- CrY₂Tl₃Se₆ [#12]: r2SCAN+rVV10 shortest Cr–Se distance 2.61 Å, shortest Y–Se distance 2.84 Å, shortest Tl–Se distance 3.23 Å
- Ga₇Au₄Y₃ [#12]: r2SCAN meta-GGA Fermi-level DOS projected onto Y 4d orbitals (per eV per Y atom) 0.48, Fermi-level DOS projected onto Au 5d orbitals (per eV per Au atom) 0.072, Fermi-level DOS projected onto Ga 4s orbitals (per eV per Ga atom) 0.047, Fermi-level DOS projected onto Ga 4p orbitals (per eV per Ga atom) 0.21
- ZnPd₃Sc₂ [#164]: r2SCAN meta-GGA ratio of absorption cross-section to particle volume for a small sphere suspended in water at wavelengths of 400 to 700 nm 28 μm²/μm³, ratio of absorption cross-section to particle volume for a small sphere suspended in water at wavelengths of 700 to 1350 nm 4.9 μm²/μm³
- In₂Ni₆Sc₃ [#229]: r2SCAN meta-GGA heat of formation -0.39 eV atom⁻¹
- RuNiY₆ [#26]: r2SCAN meta-GGA worst-axis ρ0λ 37.8 ×10⁻¹⁶ Ω m², transport spin polarization 2 %
- NpCuLiS₃ [#63]: r2SCAN meta-GGA Cu 3d PDOS per atom integrated over occupied states 9.6, occupied Cu 3d band center relative to the valence band maximum -2.10 eV, Np 6d PDOS per atom integrated over occupied states 2.4, Np 5f PDOS per atom integrated over occupied states 4.0, occupied Np 5f band center relative to the valence band maximum -0.72 eV, S 3p PDOS per atom integrated over occupied states 4.7
- MnCuCaTe₃ [#11]: r2SCAN+rVV10 Js 0.32 T, spin polarization P at the Fermi energy 62 %
- AgSr₂Ba₈ [#12]: r2SCAN meta-GGA Vzz at the Sr nucleus 1.98 ×10²¹ V/m², ηQ(Sr) 0.43, abs(CQ) for Sr 14.6 MHz, max. NQR freq. (Sr) 2.39 MHz, Vzz at the Ag nucleus -3.06 ×10²¹ V/m², ηQ(Ag) 0.53